LiO3Br (space group R3m) / PBE / direction-averaged hole mass mh (harmonic mean): 1.085 mₑ
B2 AlRu (space group Pm3̄m) / r2SCAN / λe-ph: 0.372 / electron mean free path λ (300 K): 8.967 nm